Simulation summary

[optB88-vdW//rev-vdW-DF2] ALD surface step BH₃* + I* → BH₂* + HI* on Mo(110) with 6.2 nm⁻² of preadsorbed I, A = 1.12 nm² (remark: the same calculation in rev-vdW-DF2 missed its lab check on clean surfaces' barriers; the barrier may be too high, as the path starts above the reactants' lowest state): activation barrier from the separately adsorbed reactants = 2.13 eV, reverse activation barrier from the separately adsorbed products = 0.35 eV
[r²SCAN+rVV10//rev-vdW-DF2] reaction Ir(MeCp)(cod)* + O* → Ir(cyclo[C(CH2)CHCHCHCH])(cod)* + OH* on Ir(100), cod: 1,5-cyclooctadiene (remark: the same calculation in rev-vdW-DF2 missed its lab check): activation barrier from the separately adsorbed reactants = 0.38 eV
[RPBE//rev-vdW-DF2] reaction Ru(hfac)2(CO)2* + O* → Ru(CF3C(O)CC(CF3)O)(hfac)(CO)2* + OH* on Ru(0001) precovered with 5.0 O per nm², 1.59 nm² cell, hfac: hexafluoroacetylacetonate: activation barrier from the separately adsorbed reactants = 1.98 eV
[optB88-vdW//rev-vdW-DF2] elementary step BF(ads) + H(ads) → HF(ads) + B(ads) on Rh(100) (remark: the same calculation in rev-vdW-DF2 missed its lab check): activation barrier from the separately adsorbed reactants = 2.07 eV